Computed values

VPbS₂ (space group P6₃/mmc) (-3% (112̄0) biaxial strain, out-of-plane dimension fixed) was studied in PET-MAD-S 1.6 (machine-learned potential), where its strain energy per atom equals 20.75 meV per atom and its mean in-plane stress (negative in compression) equals -5.813 GPa. Cd₄S₂SeTe (space group Pmm2) was studied in DFT (PBE), where its average DOS within approximately ±0.2 eV of the Fermi level equals 0.144 states/eV per atom. ZrMoN2 (space group R-3m) was studied in PET-OMat-S (machine-learned potential), where its wavenumber of the lowest-lying optical phonon at the Brillouin zone centre (negative if imaginary) equals 97.51 1/cm. Within DFT (PBEsol), CsSbP₂O₈ (space group P3̄) (uniaxially strained by +0.8% along [0001]) is found to have an average lateral strain of -0.145 %.